According to LDA, intermetallic YTiPd6 in Pmm2 (remark: doubtful: it includes the strain energy of another functional's geometry) has a ΔE_f of -0.68 eV atom⁻¹.

According to LDA, Fe4IrPdSi2 (iron iridium palladium silicide) in P-4m2 (remark: doubtful: it relaxed to a cell whose proportions differ from the given one's by over 8%) has a ΔE_f of -0.29 eV atom⁻¹.

According to mBEEF, Cd3Pb2Se5 (cadmium lead selenide) in Imm2 (remark: doubtful: it includes the strain energy of another functional's geometry) has a ΔE_f of -0.54 eV atom⁻¹.

According to r²SCAN, KB2AsO6 in R-3 has a ΔE_f of -2.12 eV atom⁻¹.

At the r²SCAN level, Y3Sc3C2 (yttrium scandium carbide) in C2 shows a ΔE_f of -0.33 eV atom⁻¹.

At the rev-vdW-DF2 level, ZrMo3S5Te3 in P3m1 shows a ΔE_f of -0.78 eV atom⁻¹.

At the PET-MAD-S 1.6 (machine-learned potential) level, intermetallic Ag9Li in Pmmm shows a ΔE_f of -0.04 eV atom⁻¹.

At the LDA level, V3PtB4 (vanadium platinum boride) in Pmmm (remark: doubtful: it includes the strain energy of another functional's geometry) shows a ΔE_f of -0.73 eV atom⁻¹.

At the TPSS level, CsZn4As3 in P4/mmm (remark: doubtful: it includes the strain energy of another functional's geometry) shows a ΔE_f of -0.28 eV atom⁻¹.

At the MACE-MPA-0 (machine-learned potential) level, intermetallic WFeIr6 in P4/mmm shows a ΔE_f of -0.21 eV atom⁻¹.

At the MACE-MPA-0 (machine-learned potential) level, intermetallic RuCo4Ni3 in Pmmm shows a ΔE_f of 0.08 eV atom⁻¹.

At the r2SCAN+rVV10 level, AgFe2SbTe4 in Ama2 (remark: not the ground state; doubtful: it includes the strain energy of another functional's geometry) shows a ΔE_f of 0.10 eV atom⁻¹.

According to rSCAN, Ti5Ta in Amm2 (remark: doubtful: it includes the strain energy of another functional's geometry) has a ΔE_f of 0.06 eV atom⁻¹.

According to r2SCAN+D3(BJ), VZrPtS6 in P3m1 (remark: doubtful: it includes the strain energy of another functional's geometry) has a ΔE_f of -1.12 eV atom⁻¹.

At the r²SCAN level, intermetallic Ta4RhIn in I422 shows a ΔE_f of 0.10 eV atom⁻¹.

At the vdW-DF-C09 level, intermetallic MoGa in Pm-3m (remark: doubtful: it includes the strain energy of another functional's geometry) shows a ΔE_f of 0.18 eV atom⁻¹.

At the rev-vdW-DF2 level, PdS2F6 in P-1 shows a ΔE_f of -1.34 eV atom⁻¹.

At the r²SCAN level, wurtzite-stannite CZGSe shows a ΔE_f of -0.43 eV atom⁻¹.

According to MACE-MPA-0 (machine-learned potential), intermetallic Mn2Fe5Ni3 in P2/m has a ΔE_f of 0.01 eV atom⁻¹.

At the PBEsol level, Ag2ZnGeSe2Te2 in P1 shows a ΔE_f of -0.12 eV atom⁻¹.

According to RPA@r2SCAN, SrAuIn2Ge in I4mm has a ΔE_f of -0.48 eV atom⁻¹.

At the HSE06 level, HgBe3S3Te in P3m1 (remark: doubtful: it includes the strain energy of another functional's geometry) shows a ΔE_f of -0.61 eV atom⁻¹.

According to HSE06, Li2GeF6 (lithium hexafluorogermanate) in R3 has a ΔE_f of -2.84 eV atom⁻¹.

According to AM05, BiAsO4 (bismuth(III) arsenate) in I41/amd has a ΔE_f of -1.24 eV atom⁻¹. As measured, BiAsO4 (phase not stated) has a formation enthalpy of -795.21 kJ/mol, or -1.3736 eV/atom (298.15 K).

At the WC level, intermetallic AuBi in P63/mmc shows a ΔE_f of -0.08 eV atom⁻¹.

According to LAK, CsSr2BiO5 in Immm has a ΔE_f of -2.14 eV atom⁻¹.

At the vdW-DF-cx level, Au4In2Sn in R-3m (remark: doubtful: it includes the strain energy of another functional's geometry) shows a ΔE_f of -0.03 eV atom⁻¹.

According to MS0, intermetallic Ag7Al2 in P-3m1 (remark: doubtful: it includes the strain energy of another functional's geometry) has a ΔE_f of -0.11 eV atom⁻¹.

At the SevenNet-l3i5 (machine-learned potential) level, YFe2CoC (yttrium iron cobalt carbide) in P4/mmm shows a ΔE_f of -0.19 eV atom⁻¹.

At the PBEsol level, intermetallic TaCu3Al in Cmcm shows a ΔE_f of -0.05 eV atom⁻¹.

At the HSE06 level, intermetallic Au3Sn in I4/mmm (remark: doubtful: it includes the strain energy of another functional's geometry) shows a ΔE_f of -0.03 eV atom⁻¹.

According to r²SCAN, LaTlSe2 in R-3m has a ΔE_f of -1.68 eV atom⁻¹.